At the PBE0-D3(BJ) on r2SCAN+rVV10 geometries level, the reaction In-O + H2S → In-SH + H-O of one molecule with one In-O bond in amorphous InGaZnO4 (at one 2.19 Å bond picked as typical, with the attacked In bonded to 6 O, and the leaving O to 4 In at angles of 108°, 112° and 139° to the bond) (remark: a learned potential made the glass; the attacked bond doesn't fully break) shows a calculated zone-centre energy gap of the cell at the reaction's saddle point of 2.89 eV and a calculated Eg(Γ) of the product cell of 2.75 eV.

According to PBE0-D3(BJ) on r2SCAN+rVV10 geometries, the reaction Hf-O + NH3 → Hf-NH2 + H-O of one molecule with one Hf-O bond in Hf₂Si₂O₅N₂ with an amorphous structure (at one 1.89 Å bond picked as typical, with the attacked Hf bonded to 3 O and 2 N, and the leaving O to 1 Si and 1 Hf at an angle of 157° to the bond) (remark: a learned potential made the glass; the attacked bond doesn't fully break) has a calculated zone-centre energy gap of the cell at the reaction's saddle point of 4.54 eV and a calculated Eg(Γ) of the product cell of 4.69 eV.